Computed values

Crystal & Space group & System & Functional & Result \\
\hline
orthorhombic RbCa2Cl5 & Immm & - & HSE06 & calculated smallest direct gap 6.213 eV \\
cubic Be3ZnSe4 & P-43m & biaxial ε_∥ = +1.5%, (110) plane & WC & calculated smallest direct gap 2.516 eV \\
orthorhombic La2Ag3AuSi4 & C222 & - & PET-OMat-S (machine-learned potential) & transverse speed of sound in a polycrystal 2.608 km/s; elastic Debye temperature 319.3 K \\
rhombohedral SrBi2SnO6 & R3 & - & PBEsol & lattice constant a 5.962 Å; lattice constant c 15.05 Å; density 7.741 g/cm³; mean distance to the nearest neighbour 2.176 Å; mean distance from Bi to its 6 nearest neighbours 2.396 Å \\
rhombohedral CaLaZr2O6 & R32 & - & PBEsol & volume 13 Å³/atom \\
monoclinic Hg3In3As2PSe3 & Cm & biaxial ε_∥ = +3%, (010) plane & HSE06 & volume 29 Å³/atom \\
monoclinic Sn4F4I3Br & Cm & - & rVV10 & electron effective mass 0.43 m_e \\
hexagonal Hf2ScN & P6_3/mmc & +2.4% strain applied along the [11-20] axis & LDA & density of states within about 0.2 eV of the Fermi level 1.033 states/eV per atom \\